Calculated properties

Compound & Space group & Method & Cell volume per atom [A^3/atom] \\
\hline
CsCdCoH6 & P312 & PET-OMat-S (machine-learned potential) & 14.0 \\